DFT results

| Compound | Space group | System | Method | Remark | Result |
|---|---|---|---|---|---|
| Hf$_{3}$CrAl$_{2}$C$_{2}$ | P3m1 | carbon-site silicon (Si$_{\mathrm{C}}$) (next to 3 Cr and 3 Hf), site fraction 1/8 | SevenNet-0 (machine-learned potential) | - | substitution energy 0.0 eV |
| Ta$_{2}$Mo$_{9}$ | P-1 | - | HSE06 | doubtful: it includes the strain energy of another functional's geometry | energy of formation -0.1 eV/atom |
| Ca5AuSi2 | Fmmm | Al substituting for Si, 1 in 8 | PBEsol | - | lattice constant a 10.66 Å; lattice constant b 10.72 Å; lattice constant c 14.91 Å; mean distance from the doped site to its nearest neighbour 2.463 Å; change in volume per atom 1.067 % |
| ZrCuGa | Pnma | - | MACE-MPA-0 (machine-learned potential) | without LO-TO splitting | top optical phonon 245 cm-1 |
| Zn$_{2}$In$_{2}$O$_{5}$ | R3m | oxygen-site nitrogen (N$_{\mathrm{O}}$) (site 5 of 5), site fraction 1/20 | r²SCAN+rVV10 | - | net spin moment of the cell 1 μB; largest spin moment on one atom 0.528 μB |
| Mg$_{3}$Pd$_{4}$Al$_{2}$ (10-11) surface | P-3m1 | slab thickness = 10.3 Å | HSE03 | - | calculated band gap 0.0 eV |
| iron metagermanate clinopyroxene (001) surface | C2/c | slab thickness = 10.0 Å | HSE06 | doubtful: it includes the strain energy of another functional's geometry | surface energy 1.0 J/m2 |
| Y$_{8}$BTe$_{4}$S$_{3}$ | R-3m | sulfur-site carbon (C$_{\mathrm{S}}$), site fraction 1/6 | PBEsol | - | substitution energy 3.4 eV |
| Y$_{2}$CS | P6$_{3}$/mmc | - | PBEsol | - | bulk modulus 112 GPa |
| Ti8C4O3 | C2/m | neutral C interstitial, 30-atom cell, from the pure elements | r²SCAN | - | defect formation energy -2.0 eV |
| Fr$_{4}$RbBr$_{5}$ (001) surface | Immm | slab thickness = 12.8 Å | HSE06 | - | electron affinity 1.6 eV |
| VCoGe (100) surface | Pnma | slab thickness = 14.9 Å | HSE12s | doubtful: it includes the strain energy of another functional's geometry | surface energy 2.0 J/m2 |
| TiCoNiZn (100) surface | I-4m2 | slab thickness = 7.7 Å | SCAN+rVV10 | - | work function 4.5 eV |
| TaNb$_{2}$WP$_{4}$ | Pmm2 | niobium-site hafnium (Hf$_{\mathrm{Nb}}$) (site 2 of 2), site fraction 1/8 | PET-OMAD-S (machine-learned potential) | - | substitution energy -0.3 eV |
| Fe$_{9}$AlGa$_{2}$ | P-3m1 | - | HSE06 | - | net moment 2.1 μB/atom |
| Ti$_{2}$ZnO | Cmcm | - | MACE-MPA-0 (machine-learned potential) | - | lowest optical phonon at the zone centre (negative if imaginary) 82.69 cm⁻¹ |